| Compound | Symmetry | Functional | Density [g/cm^3] | E_coh per atom [eV per atom] | Total density of states (TDOS) at E_F [per eV per atom] |
|---|---|---|---|---|---|
| CrNbN2 | P63/mmc | r²SCAN | 7.23 | 5.92 | 0.095 |